Simulation summary

compound & space group & theory & remark & hole conductivity effective mass (directional harmonic mean) [m₀] \\
\hline
TiSrO₃ & P4mm & DFT (PBEsol) & doubtful & 1.171 \\